{"formula": "Pb3CdSSe3", "sg": "P4mm", "case": "+0.5% biaxial strain in the (001) plane", "xc": "WC", "strain-induced change in total energy [meV atom⁻¹]": 0.633, "average in-plane stress (tensile positive) [GPa]": 0.735}
{"formula": "Ti2W10Al3Cu", "sg": "Fmm2, no. 42", "case": "+1.5% equibiaxial strain in (001)", "xc": "EAM (force field)", "strain-induced change in total energy [meV atom⁻¹]": 11.21, "average in-plane stress (tensile positive) [GPa]": 7.051}
{"formula": "W4S4Te3Se", "sg": "Cm, no. 8", "case": "-1.6% strain applied along the [010] axis", "xc": "r2SCAN+D3(BJ)", "strain-induced change in total energy [meV atom⁻¹]": 3.503, "σ (uniaxial, tension positive) [GPa]": -3.364}
{"formula": "SnBi2ZrO6", "sg": "R3, no. 146", "case": "shear strain of +4.5% between the [0001] and [1-100] directions", "xc": "GGA-PBEsol", "strain-induced change in total energy [meV atom⁻¹]": 2.214, "shear stress [GPa]": 1.043}
{"formula": "tellurium (Te)", "sg": "P3121, no. 152", "case": "shear strain of +3.6% between the [11-20] and [1-100] directions", "xc": "PBEsol+D3", "strain-induced change in total energy [meV atom⁻¹]": 3.964, "shear stress [GPa]": 1.130}
{"formula": "Gd2S3-type yttrium sesquioxide", "case": "+1.6% biaxial (001) strain at constant perpendicular cell length", "xc": "r²SCAN", "strain-induced change in total energy [meV atom⁻¹]": 7.562, "average in-plane stress (tensile positive) [GPa]": 5.926}
{"formula": "BaSr2Ti3O9", "sg": "P-3m1, no. 164", "case": "+2.4% strain applied along the [11-20] axis", "xc": "GGA-PBEsol", "strain-induced change in total energy [meV atom⁻¹]": 5.858, "σ (uniaxial, tension positive) [GPa]": 6.647}
{"formula": "Sc2GaF9", "sg": "P-3m1, no. 164", "case": "-2.4% strain applied along the [0001] axis", "xc": "PET-MAD-S 1.6+D3(BJ) (machine-learned potential)", "strain-induced change in total energy [meV atom⁻¹]": 1.704, "σ (uniaxial, tension positive) [GPa]": -1.453}
{"formula": "Hf5Zn3", "sg": "P4/mmm, no. 123", "case": "-1% equibiaxial strain in (001)", "xc": "r²SCAN", "remark": "doubtful", "strain-induced change in total energy [meV atom⁻¹]": 1.667}
{"formula": "Nb5Si3", "sg": "I4/mcm", "case": "-1.5% uniaxial strain along [100]", "xc": "PET-OMAD-S (machine-learned potential)", "strain-induced change in total energy [meV atom⁻¹]": 3.263, "σ (uniaxial, tension positive) [GPa]": -4.420}
{"formula": "Ba3ZrTi2O9", "sg": "Amm2, no. 38", "case": "+1% biaxial (001) strain at constant perpendicular cell length", "xc": "PET-OMat-S+D3(BJ) (machine-learned potential)", "strain-induced change in total energy [meV atom⁻¹]": 2.921, "average in-plane stress (tensile positive) [GPa]": 3.342}
{"formula": "BaSrCo4P8", "sg": "P4/mmm, no. 123", "case": "+3% equibiaxial strain in (001)", "xc": "SevenNet-l3i5 (machine-learned potential)", "strain-induced change in total energy [meV atom⁻¹]": 15.51, "average in-plane stress (tensile positive) [GPa]": 4.743}
{"formula": "Sc2GeO5", "sg": "C2/c", "case": "+1% uniaxial strain along [010]", "xc": "rigid-ion Morse (force field)", "strain-induced change in total energy [meV atom⁻¹]": 0.739, "σ (uniaxial, tension positive) [GPa]": 1.858}
{"formula": "fcc metallic silver", "case": "-1.5% equibiaxial strain in (111)", "xc": "LAK", "remark": "doubtful: the k-mesh, or the interpolation on it, may be too coarse", "strain-induced change in total energy [meV atom⁻¹]": 4.887, "average in-plane stress (tensile positive) [GPa]": -2.302}
{"formula": "CaFe2Si2", "sg": "I4/mmm, no. 139", "case": "-1% strain applied along the [001] axis", "xc": "HSE06", "remark": "doubtful", "strain-induced change in total energy [meV atom⁻¹]": 0.650, "σ (uniaxial, tension positive) [GPa]": -1.369}
{"formula": "manganese monotelluride (MnTe)", "sg": "F-43m, no. 216", "case": "+1.5% biaxial (111) strain at constant perpendicular cell length", "xc": "MACE-MPA-0 (machine-learned potential)", "strain-induced change in total energy [meV atom⁻¹]": 4.122, "average in-plane stress (tensile positive) [GPa]": 1.339}
{"formula": "hafnium pentatelluride (HfTe5)", "sg": "Cmcm, no. 63", "case": "+1.5% strain applied along the [001] axis", "xc": "rev-vdW-DF2", "strain-induced change in total energy [meV atom⁻¹]": 1.260, "σ (uniaxial, tension positive) [GPa]": 0.809}
{"formula": "MnCo2Pb", "sg": "Fm-3m, no. 225", "case": "+0.75% strain applied along the [001] axis", "xc": "SevenNet-0 (machine-learned potential)", "strain-induced change in total energy [meV atom⁻¹]": 0.128, "σ (uniaxial, tension positive) [GPa]": 0.380}
{"formula": "Sr3HfTiO7", "sg": "I4mm", "case": "+2.25% biaxial strain in the (110) plane", "xc": "SevenNet-0 (machine-learned potential)", "strain-induced change in total energy [meV atom⁻¹]": 10.62, "average in-plane stress (tensile positive) [GPa]": 5.183}
{"formula": "CdZnSSe", "sg": "P63mc, no. 186", "case": "-2% equibiaxial strain in (10-10)", "xc": "GGA-PBEsol", "strain-induced change in total energy [meV atom⁻¹]": 6.040, "average in-plane stress (tensile positive) [GPa]": -1.981}
{"formula": "Cs2BaPb2Te4", "sg": "C2/m, no. 12", "case": "shear strain of +1.2% between the [001] and [010] directions", "xc": "PET-OMat-S (machine-learned potential)", "strain-induced change in total energy [meV atom⁻¹]": 0.100, "shear stress [GPa]": 0.059}
{"formula": "SnCd2S2Se", "sg": "I4mm, no. 107", "case": "+1.5% equibiaxial strain in (110)", "xc": "SevenNet-0 (machine-learned potential)", "remark": "doubtful: it relaxed to a cell whose proportions differ from the given one's by over 8%", "strain-induced change in total energy [meV atom⁻¹]": 2.247, "average in-plane stress (tensile positive) [GPa]": 0.975}
{"formula": "Mg3Pd4Ga2", "sg": "P-3m1, no. 164", "case": "-2.4% equibiaxial strain in (0001)", "xc": "MACE-MPA-0 (machine-learned potential)", "strain-induced change in total energy [meV atom⁻¹]": 13.06, "average in-plane stress (tensile positive) [GPa]": -5.707}
{"formula": "Ge5Se7", "sg": "C2/m, no. 12", "case": "+2% strain applied along the [100] axis", "xc": "r²SCAN", "strain-induced change in total energy [meV atom⁻¹]": 1.101, "σ (uniaxial, tension positive) [GPa]": 0.758}
{"formula": "B2 IrAl", "sg": "Pm-3m, no. 221", "case": "+0.75% strain applied along the [001] axis", "xc": "HSE06", "strain-induced change in total energy [meV atom⁻¹]": 0.248, "σ (uniaxial, tension positive) [GPa]": 1.647}
{"formula": "delafossite ScCuO2", "sg": "R-3m, no. 166", "case": "+4.5% equibiaxial strain in (0001)", "xc": "r2SCAN-L", "strain-induced change in total energy [meV atom⁻¹]": 32.00, "average in-plane stress (tensile positive) [GPa]": 9.055}
{"formula": "SrLu2HfO6", "sg": "R-3", "case": "+1% biaxial strain in the (0001) plane", "xc": "PET-OMat-S (machine-learned potential)", "strain-induced change in total energy [meV atom⁻¹]": 2.885, "average in-plane stress (tensile positive) [GPa]": 3.017}
{"formula": "PrAg7O12", "sg": "Im-3", "case": "+2.25% uniaxial strain along [110], other dimensions held", "xc": "SevenNet-l3i5 (machine-learned potential)", "strain-induced change in total energy [meV atom⁻¹]": 0.409, "σ (uniaxial, tension positive) [GPa]": 1.906}
{"formula": "InGa2P2Sb", "sg": "Imm2", "case": "+1.5% biaxial strain in the (010) plane, other dimensions held", "xc": "r²SCAN", "strain-induced change in total energy [meV atom⁻¹]": 5.188, "average in-plane stress (tensile positive) [GPa]": 2.274}
{"formula": "Ta3W2Mo", "sg": "Cmmm, no. 65", "case": "+0.5% equibiaxial strain in (100)", "xc": "EAM (force field)", "strain-induced change in total energy [meV atom⁻¹]": 0.987, "average in-plane stress (tensile positive) [GPa]": 1.895}
{"formula": "zinc monoxide (ZnO)", "sg": "P3m1, no. 156", "case": "-1.2% strain applied along the [11-20] axis", "xc": "PET-MAD-S 1.6 (machine-learned potential)", "strain-induced change in total energy [meV atom⁻¹]": 0.533, "σ (uniaxial, tension positive) [GPa]": -1.290}
{"formula": "Cd2Zr3O8", "sg": "C2/m", "case": "+1% biaxial strain in the (010) plane", "xc": "GGA-PBEsol", "strain-induced change in total energy [meV atom⁻¹]": 1.661, "average in-plane stress (tensile positive) [GPa]": 2.134}